Simulation summary

Within r2SCAN+rVV10, a single Sn adatom at an A step (with a square microfacet) of Ru(0001) (remark: this method missed its lab check on barriers; the program warned about an electronic state; the slab's magnetism may be an artefact) is found to have a barrier for descending the step by exchange, from its upper edge of 0.739 eV and a Ehrlich-Schwoebel barrier by exchange (descent saddle less terrace saddle) of 0.850 eV. Within PBEsol, a single Mo adatom at a close-packed step, with Ni in every second site of its edge, of Mo(110) (remark: the same calculation in r2SCAN+rVV10 missed its lab check on barriers; the adatom is metastable, as it's lower once it enters or rearranges the surface; the added element's arrangement is assumed) is found to have a barrier for descending the step by exchange, from its upper edge of 0.353 eV and a Ehrlich-Schwoebel barrier by exchange (descent saddle less terrace saddle) of 0.183 eV.